First-principles data

With r2SCAN meta-GGA, we obtain for AgAlSiO$_{4}$ in I-4 (300 K) a lattice thermal conductivity along the a axis of 4.2 W/(m K), a b-axis lattice thermal conductivity of 4.2 W/(m K) and a lattice thermal conductivity κ$_{l}$ in the c direction of 3.7 W/(m K). With r2SCAN meta-GGA, we obtain for D019 Mn$_{3}$Ga in P6$_{3}$/mmc (300 K) (remark: metallic, and in good metals electrons carry most of the heat; the lattice part leaves out scattering by electrons, so may be too high) a lattice thermal conductivity along the a axis of 11 W/(m K), a b-axis lattice thermal conductivity of 11 W/(m K) and a lattice thermal conductivity κ$_{l}$ in the c direction of 16 W/(m K). With r²SCAN+rVV10, we obtain for TaNiS$_{5}$ in Cmcm (600 K) (remark: metallic, and in good metals electrons carry most of the heat; the lattice part leaves out scattering by electrons, so may be too high) a lattice thermal conductivity of 5.9 W/(m K), an isotope-pure lattice thermal conductivity (LTC) of 5.9 W/(m K), a κ$_{L}$ at 100 nm grain size of 4.3 W/(m K), a phonon thermal diffusivity D$_{ph}$ of 2.7 mm²/s, an isochoric volumetric heat capacity of 2.17 MJ/(m³ K) and a mode-heat-capacity-weighted average anharmonic linewidth as a percentage of frequency of 2.2. Calculations on ordered Mg$_{0.2}$Cd$_{0.8}$S in R3m (300 K) with r²SCAN+rVV10 yield a lattice thermal conductivity of 8.0 W/(m K), an isotope-pure lattice thermal conductivity (LTC) of 8.3 W/(m K), a κ$_{L}$ at 100 nm grain size of 4.4 W/(m K), a phonon thermal diffusivity D$_{ph}$ of 5.2 mm²/s, an isochoric volumetric heat capacity of 1.55 MJ/(m³ K) and a mode-heat-capacity-weighted average anharmonic linewidth as a percentage of frequency of 1.0. With r2SCAN meta-GGA, we obtain for stannite Cu$_{2}$BeSnS$_{4}$ (300 K) a lattice thermal conductivity of 7.2 W/(m K), an isotope-pure lattice thermal conductivity (LTC) of 7.3 W/(m K), a κ$_{L}$ at 100 nm grain size of 3.1 W/(m K), a phonon thermal diffusivity D$_{ph}$ of 3.6 mm²/s, an isochoric volumetric heat capacity of 1.98 MJ/(m³ K) and a mode-heat-capacity-weighted average anharmonic linewidth as a percentage of frequency of 2.2. With r2SCAN meta-GGA, we obtain for KNaTiO$_{3}$ in C2/c (600 K) a lattice thermal conductivity along the a axis of 1.7 W/(m K), a b-axis lattice thermal conductivity of 1.6 W/(m K) and a lattice thermal conductivity κ$_{l}$ in the c direction of 3.3 W/(m K). With r2SCAN meta-GGA, we obtain for CuZnCr$_{4}$Se$_{8}$ in F-43m (600 K) (remark: metallic, and in good metals electrons carry most of the heat; the lattice part leaves out scattering by electrons, so may be too high) a lattice thermal conductivity of 5.0 W/(m K), an isotope-pure lattice thermal conductivity (LTC) of 5.1 W/(m K), a κ$_{L}$ at 100 nm grain size of 3.2 W/(m K), a phonon thermal diffusivity D$_{ph}$ of 2.5 mm²/s, an isochoric volumetric heat capacity of 1.99 MJ/(m³ K) and a mode-heat-capacity-weighted average anharmonic linewidth as a percentage of frequency of 1.7. Calculations on Mn-cordierite (Mn$_{2}$Al$_{4}$Si$_{5}$O$_{18}$) (300 K) with r²SCAN+U yield a lattice thermal conductivity along the a axis of 4.2 W/(m K), a b-axis lattice thermal conductivity of 4.7 W/(m K) and a lattice thermal conductivity κ$_{l}$ in the c direction of 6.3 W/(m K). Calculations on MgZnNiF$_{6}$ in P-31c (600 K) with r²SCAN+U yield a lattice thermal conductivity of 3.4 W/(m K), an isotope-pure lattice thermal conductivity (LTC) of 3.4 W/(m K), a κ$_{L}$ at 100 nm grain size of 2.8 W/(m K), a phonon thermal diffusivity D$_{ph}$ of 0.93 mm²/s, an isochoric volumetric heat capacity of 3.62 MJ/(m³ K) and a mode-heat-capacity-weighted average anharmonic linewidth as a percentage of frequency of 4.7. With r2SCAN meta-GGA, we obtain for CaPd3In2 in P63/mmc (at 300 K) (remark: metallic, and in good metals electrons carry most of the heat; the lattice part leaves out scattering by electrons, so may be too high) a lattice thermal conductivity of 1.5 W/(m K), an isotope-pure lattice thermal conductivity (LTC) of 1.5 W/(m K), a κ$_{L}$ at 100 nm grain size of 1.2 W/(m K), a phonon thermal diffusivity D$_{ph}$ of 0.72 mm²/s, an isochoric volumetric heat capacity of 2.07 MJ/(m³ K) and a mode-heat-capacity-weighted average anharmonic linewidth as a percentage of frequency of 2.6. Calculations on CaTiO$_{3}$ in P2$_{1}$/c (300 K) with r2SCAN meta-GGA yield a lattice thermal conductivity of 4.3 W/(m K), an isotope-pure lattice thermal conductivity (LTC) of 4.3 W/(m K), a κ$_{L}$ at 100 nm grain size of 3.3 W/(m K), a phonon thermal diffusivity D$_{ph}$ of 1.8 mm²/s, an isochoric volumetric heat capacity of 2.44 MJ/(m³ K) and a mode-heat-capacity-weighted average anharmonic linewidth as a percentage of frequency of 2.7. In the lab, CaTiO3 (Pnma) shows a thermal conductivity of 4.7 W/(m K) (298 K). Calculations on EuI$_{2}$ in Pnma (300 K) with r²SCAN+rVV10 yield a lattice thermal conductivity along the a axis of 0.82 W/(m K), a b-axis lattice thermal conductivity of 0.99 W/(m K) and a lattice thermal conductivity κ$_{l}$ in the c direction of 1.1 W/(m K). Calculations on Hf2Se3S in P-3m1 (at 600 K) with r²SCAN+rVV10 yield a lattice thermal conductivity of 3.6 W/(m K), an isotope-pure lattice thermal conductivity (LTC) of 3.6 W/(m K), a κ$_{L}$ at 100 nm grain size of 2.3 W/(m K), a phonon thermal diffusivity D$_{ph}$ of 2.1 mm²/s, an isochoric volumetric heat capacity of 1.66 MJ/(m³ K) and a mode-heat-capacity-weighted average anharmonic linewidth as a percentage of frequency of 6.3. Calculations on Li$_{8}$CoO$_{6}$ in P6$_{3}$cm (300 K) with r²SCAN+U yield a lattice thermal conductivity along the a axis of 7.1 W/(m K), a b-axis lattice thermal conductivity of 7.1 W/(m K) and a lattice thermal conductivity κ$_{l}$ in the c direction of 6.6 W/(m K). With r²SCAN+U, we obtain for CaMoSbO$_{6}$ in C2/c (300 K) a lattice thermal conductivity of 3.3 W/(m K), an isotope-pure lattice thermal conductivity (LTC) of 3.3 W/(m K), a κ$_{L}$ at 100 nm grain size of 2.6 W/(m K), a phonon thermal diffusivity D$_{ph}$ of 1.4 mm²/s, an isochoric volumetric heat capacity of 2.34 MJ/(m³ K) and a mode-heat-capacity-weighted average anharmonic linewidth as a percentage of frequency of 3.1. Calculations on GaAlO$_{3}$ in Pna2$_{1}$ (600 K) with r2SCAN meta-GGA yield a lattice thermal conductivity along the a axis of 3.0 W/(m K), a b-axis lattice thermal conductivity of 2.5 W/(m K) and a lattice thermal conductivity κ$_{l}$ in the c direction of 2.6 W/(m K). With r²SCAN+rVV10, we obtain for CrP$_{2}$S$_{7}$ in C2 (300 K) (remark: metallic, and in good metals electrons carry most of the heat; the lattice part leaves out scattering by electrons, so may be too high) a lattice thermal conductivity of 1.0 W/(m K), an isotope-pure lattice thermal conductivity (LTC) of 1.0 W/(m K), a κ$_{L}$ at 100 nm grain size of 0.89 W/(m K), a phonon thermal diffusivity D$_{ph}$ of 0.71 mm²/s, an isochoric volumetric heat capacity of 1.45 MJ/(m³ K) and a mode-heat-capacity-weighted average anharmonic linewidth as a percentage of frequency of 5.1. With r2SCAN meta-GGA, we obtain for ordered Cd$_{0.2}$Zn$_{0.8}$Se in I-4m2 (300 K) a lattice thermal conductivity of 7.5 W/(m K), an isotope-pure lattice thermal conductivity (LTC) of 7.8 W/(m K), a κ$_{L}$ at 100 nm grain size of 3.9 W/(m K), a phonon thermal diffusivity D$_{ph}$ of 4.5 mm²/s, an isochoric volumetric heat capacity of 1.65 MJ/(m³ K) and a mode-heat-capacity-weighted average anharmonic linewidth as a percentage of frequency of 1.3. With r2SCAN meta-GGA, we obtain for Li$_{2}$CaHfF$_{8}$ in I-4 (300 K) a lattice thermal conductivity along the a axis of 3.8 W/(m K), a b-axis lattice thermal conductivity of 3.8 W/(m K) and a lattice thermal conductivity κ$_{l}$ in the c direction of 4.2 W/(m K). Calculations on alpha-Zn$_{3}$(BO$_{3}$)(PO$_{4}$) (600 K) with r2SCAN meta-GGA yield a lattice thermal conductivity along the a axis of 1.2 W/(m K), a b-axis lattice thermal conductivity of 1.1 W/(m K) and a lattice thermal conductivity κ$_{l}$ in the c direction of 1.4 W/(m K). Calculations on Ba2FeScO6 in Fm-3m (at 600 K) with r²SCAN+U yield a lattice thermal conductivity of 4.1 W/(m K), an isotope-pure lattice thermal conductivity (LTC) of 4.1 W/(m K), a κ$_{L}$ at 100 nm grain size of 3.2 W/(m K), a phonon thermal diffusivity D$_{ph}$ of 1.3 mm²/s, an isochoric volumetric heat capacity of 3.06 MJ/(m³ K) and a mode-heat-capacity-weighted average anharmonic linewidth as a percentage of frequency of 3.9. With r2SCAN meta-GGA, we obtain for CaSnN2 in R-3m, #166 (calculated at 600 K) a lattice thermal conductivity of 7.6 W/(m K), an isotope-pure lattice thermal conductivity (LTC) of 7.7 W/(m K), a κ$_{L}$ at 100 nm grain size of 5.8 W/(m K), a phonon thermal diffusivity D$_{ph}$ of 2.5 mm²/s, an isochoric volumetric heat capacity of 2.98 MJ/(m³ K) and a mode-heat-capacity-weighted average anharmonic linewidth as a percentage of frequency of 4.0. Calculations on MgS in R3m (300 K) with r2SCAN meta-GGA yield a lattice thermal conductivity along the a axis of 34 W/(m K), a b-axis lattice thermal conductivity of 34 W/(m K) and a lattice thermal conductivity κ$_{l}$ in the c direction of 29 W/(m K). With r2SCAN meta-GGA, we obtain for Ag$_{2}$CuInS$_{4}$ in I-4 (300 K) (remark: metallic, and in good metals electrons carry most of the heat; the lattice part leaves out scattering by electrons, so may be too high) a lattice thermal conductivity along the a axis of 2.9 W/(m K), a b-axis lattice thermal conductivity of 2.9 W/(m K) and a lattice thermal conductivity κ$_{l}$ in the c direction of 2.6 W/(m K).